{"compound": "He + Br system (two neutral atoms in free space)", "system": "most stable electronic state found", "method": "scalar-relativistic r2SCAN", "HOMO energy at 0.3 Å [eV]": -2.39, "HOMO energy at 0.35 Å [eV]": -2.40, "HOMO energy at 0.4 Å [eV]": -2.42, "HOMO energy at 0.45 Å [eV]": -2.49, "HOMO energy at 0.5 Å [eV]": -2.59, "HOMO energy at 0.6 Å [eV]": -2.76}
{"compound": "loss of one I atom from adsorbed SiCl2I2 to the surface, forming SiCl2I* and I*, on Si-terminated WSi2(112) in the tetragonal phase", "method": "r2SCAN+rVV10//rev-vdW-DF2", "remark": "the same calculation in rev-vdW-DF2 missed its lab check", "apparent activation energy relative to the gas-phase reactant [eV]": -1.60}
{"compound": "hydroxylated (-111) face of monoclinic-phase HfO2 bearing 2.3 terminal and 2.3 bridging OH groups per square nanometer", "system": "C atom (bonded to 2 H, C and Si) of intact adsorbed Si(nPr)(OMe)3, adsorbate coverage of 0.76 per nm²", "method": "r2SCAN ΔSCF on r2SCAN+rVV10 geometries", "remark": "its lab check passed, but had no case like this", "C 1s binding energy (referenced to the vacuum level of the adsorbate-free surface, calibrated to one measured line) [eV]": 288.88}
{"compound": "gas-phase reaction Ti(NEtMe)(OMe)3 → Ti(NHMe)(OMe)3 + C2H4", "method": "CCSD(T)//PBE0-D3(BJ)", "remark": "not checked against measurements", "reaction enthalpy ΔH_r at T = 298 K [kJ/mol]": 84.7}
{"compound": "amorphous 4:1:1 indium-gallium-zinc oxide", "system": "In atom (bonded to 6 O; 3.70 Å from the defect) at an O vacancy holding one H (charge -1; as H on metal; the missing O was bonded to 1 In and 2 Ga; nearest metals Zn at 1.7 Å, In at 1.8 Å, In at 2.3 Å, In at 2.4 Å and Ga at 3.5 Å)", "method": "r²SCAN", "remark": "such values missed their lab check, which had only other elements; a learned potential made the glass; metals trap two of the electrons, and in HSE06 such forms are almost never as stable as charge +1", "¹¹⁵In quadrupolar coupling constant C_Q [MHz]": -160, "asymmetry parameter of the nuclear quadrupole interaction": 0.45}
{"compound": "amorphous indium zinc oxide with an atomic In:Zn ratio of 1:1", "system": "In atom (bonded to 5 O; 3.75 Å from the defect) at interstitial H (charge +1; as a hydroxyl; nearest metals Zn at 2.4 Å, Zn at 2.6 Å, In at 2.6 Å, In at 2.8 Å and In at 3.0 Å)", "method": "r²SCAN", "remark": "such values missed their lab check, which had only other elements; a learned potential made the glass", "¹¹⁵In quadrupolar coupling constant C_Q [MHz]": 276, "asymmetry parameter of the nuclear quadrupole interaction": 0.35}
{"compound": "TiF4 adsorbate on a clean TiO2(101) substrate (anatase phase)", "system": "molecularly adsorbed at 0.86 per nm²", "method": "r2SCAN+rVV10", "shortest adsorbate–surface Ti–O distance [Å]": 2.18, "shortest adsorbate–surface F–Ti distance [Å]": 2.13, "largest Ti-F bond length change upon adsorption [Å]": 0.141}
{"compound": "ceria (CeO2)", "space_group": "Fm-3m", "system": "As on Ce's site", "method": "r²SCAN", "remark": "this charge state isn't settled", "minimum As–O interatomic distance in charge state -1 [Å]": 1.96, "off-center displacement of As (charge state -1) [Å]": 0.54}
{"compound": "aqueous conversion of [MoO2(C2O4)(OH)(H2O)]⁻ (distorted octahedral, singlet, ligand bound by 2 carboxyl O) to [MoO2(C2O4)(OH)]⁻ (trigonal bipyramidal, singlet, ligand bound by 2 carboxyl O)", "system": "balanced by liquid water; ligand, in any protonation state: oxalate", "method": "r2SCAN-D4/SMD//B3LYP-D4 with no outer waters", "remark": "not checked against measurements", "change in standard Gibbs free energy at 25 °C [kJ/mol]": 2.5}
{"compound": "perovskite SrTiO3 with 1 Ba for Sr in 4 formula units", "system": "(001) film clamped to the lattice of SrMoO3, space group Pmm2", "method": "PBEsol", "remark": "not checked against measurements; for one orientation of the dopants; its symmetry isn't settled", "lowest non-acoustic phonon frequency at the gamma point (20-atom cell, LO-TO splitting omitted) [cm^-1]": 19, "max. optical phonon freq. at Γ (20-atom cell, no NAC) [cm^-1]": 809}
{"compound": "MoOF2 on Mo(111)", "method": "detailed balance with unit sticking on rev-vdW-DF2", "remark": "this method missed its lab check on binding energies", "base-10 logarithm of the desorption rate constant in s⁻¹ at 200 °C": -44.5, "base-10 logarithm of the desorption rate constant in s⁻¹ at 300 °C": -33.5, "base-10 logarithm of the desorption rate constant in s⁻¹ at 400 °C": -25.7}
{"compound": "dehydrated amorphous SiO2 surface exposing strained silicon atoms and bearing 1.4 free OH groups per square nanometer", "system": "N atom (in C2H6N; bonded to 2 C, and to Si of the surface) of reacted ZrCp(NMe2)3 (split into C9H17N2Zr (on O) and C2H6N (on Si)), adsorbate coverage of 0.69 per nm²", "method": "r2SCAN on r2SCAN+rVV10 geometries", "remark": "one small patch, and a learned potential made the glass; the surface is metastable, as it has a lower form; other products may be lower", "Bader charge on N in the ground state [e]": -1.58, "Bader charge on core-ionised N, counting the hole's positive charge [e]": -1.33, "number of electrons gained by the adsorbate on core-hole formation from Bader analysis, which overestimates the charge transfer": 0.16}